DFT results

RbFeIO6 (P312) by r²SCAN -> volume per atom 16 Å³ per atom
orthorhombic Sc-Zr-Cu-Al compound Sc2ZrCu3Al3 (Amm2) by r²SCAN -> volume per atom 17 Å³ per atom